Nb$_2$CH (P3m1, trigonal)
functional: r2SCAN
average volume per atom: 11.1 Å³ per atom

ordered GaSb$_{0.75}$As$_{0.25}$(100) (P-43m, cubic)
functional: r²SCAN+rVV10
γ$_{surf}$: 0.91 J/m²

GaTiO$_3$ (P-3, trigonal)
functional: r2SCAN
net spin moment: 0.00 μ_B/atom

CdInSbTe (R3m, rhombohedral)
functional: Boltzmann equation in r²SCAN+rVV10
fraction of the phonon thermal conductivity carried by interband tunneling at 300 K (r2SCAN BTE): 1.05 %
anisotropy factor κ$_{lat}$(max)/κ$_{lat}$(min) at T = 300 K from the BTE with the r2SCAN meta-GGA: 1.06
300 K lattice thermal conductivity (LTC) in the lowest-κ direction from r2SCAN Boltzmann transport calculations: 5.23 W m-1 K-1
r2SCAN Boltzmann-equation mean phonon linewidth relative to frequency at 300 K: 1.88 %
lattice thermal conductivity (κ$_{xx}$ + κ$_{yy}$ + κ$_{zz}$)/3 at 300 K (r2SCAN, BTE): 5.44 W m-1 K-1
average κ$_{lat}$ (r2SCAN+vdW, 300 K, grain size 20 nm): 1.51 W m-1 K-1

Y$_{12}$Cu$_5$Bi (Immm, orthorhombic)
functional: r2SCAN
formation energy from the elements: -0.24 eV atom⁻¹

ordered ZnTe$_{0.8}$S$_{0.2}$(11-20) (P3m1, trigonal)
functional: r²SCAN+rVV10
γ$_{surf}$: 0.34 J/m²

Ca2Ni12As7 (P-6)
functional: r²SCAN, from the Fermi surface
directionally averaged Drude plasma energy: 2.54 eV

ordered In$_{0.25}$Al$_{0.75}$Te (Cm, monoclinic)
functional: HSEsol
calculated minimum direct band gap: 2.06 eV
bandgap calculated with spin–orbit coupling (SOC): 1.42 eV
density ρ: 4.41 g/cm3
energy relative to competing phases: 62 meV atom⁻¹

CdAs$_2$ (I4$_1$22, tetragonal)
functional: HSE06
calculated minimum direct band gap: 1.49 eV

ZnIn2Se4 (I-4), (101) surface
functional: r2SCAN
γ$_{surf}$: 0.54 J/m²

MnCr(PO$_4$)$_2$ (P2$_1$/m, monoclinic)
functional: r2SCAN
offset of the first spectral maximum above the first inflection: 1.8 eV

Cd$_2$SiO$_4$ (Pnma, orthorhombic)
functional: HSE06
high-frequency dielectric constant: 3.28
frequency of the lowest Γ-point optical mode: 37 cm-1
highest Γ-point phonon frequency including LO–TO splitting: 1004 cm-1

Zr6MnBi2 (P-62m)
functional: r2SCAN
net spin moment: 0.00 μ_B/atom

wurtz-kesterite Cu$_2$ZnSiS$_4$
functional: r2SCAN
max. principal κ$_L$ (300 K, BTE, r2SCAN): 6.75 W m-1 K-1

ordered GeSe$_{0.875}$S$_{0.125}$ (P-1, triclinic), temperature: 600, bands: hse06, doping: 19
functional: r²SCAN's bands fitted to HSE06's (with spin-orbit coupling)
signed HSE06+SOC energy gap of the underlying bands (negative = overlap): 1.39 eV

Na$_3$Ba$_2$Si$_2$ (C2/m, monoclinic)
functional: r2SCAN
shear modulus G: 8 GPa
Young's modulus: 20 GPa